| crystal | space group | case | method | result |
|---|---|---|---|---|
| Cd2Zn4S5Te | P3, No. 143 | -1.5% biaxial strain in the (0001) plane | LDA | calculated VBM–CBM gap 1.6 eV |
| NiPtCu12 | P-1, No. 2 | - | PBEsol | electronic DOS in a window of about ±0.4 eV centered on the Fermi energy 0.432 states/eV per atom |